First-principles data

compound	symmetry	system	method	remark	electron effective mass [electron masses]
Cu2CdGeSTe3	Cm	-	DFT-r2SCAN	doubtful: the gap is so narrow that the bands may be inverted	0.21
ordered WS1.5Te0.5	C2/m, monoclinic	nanosheet, 2 layers thick	HSE06+D3(BJ)	-	0.40
Pb5S2I6	C2/m, monoclinic	nanosheet, 2 layers thick	vdW-DF-cx	-	0.37
Bi2SeO6	Ccce, orthorhombic	-	HISS+SOC	-	0.60
CdZn3Te4	Pmm2	-	mTASK	-	0.14
CdZn4S5	Imm2	-	r2SCAN+D4	-	0.19
Ca3Hf2TiIr3Ga3	Imm2, orthorhombic	-	DFT-PBEsol	-	0.90
InAlGa3Sb5	Cm, monoclinic	-	MGGAC	-	0.17